Calculated properties

compound; space group; case; method; remark; result
Y4Au5In; P4/mmm; -; r2SCAN; -; "cell length a 3.581 angstrom; lattice parameter c 17.58 angstrom; density 10.72 g cm⁻³; ⟨dNN⟩ 3.055 angstrom; separation of the closest pair of atoms 3.004 angstrom"
Ta2TiPt2Se10; P1; -; HSEsol; -; near-Fermi-level density of states (DOS, window half-width ≈ 0.4 eV) 0.233 states/eV per atom
TaWMo3; I4mm; Nb substituting for W, 1 in 5; AM05; -; near-Fermi-level density of states (DOS, window half-width ≈ 0.4 eV) 0.445 states/eV per atom
TaNi(001); P4/nmm; 5.8 Å thin film; WC; doubtful: it includes the strain energy of another functional's geometry; surface energy per unit area 4.01 J/m2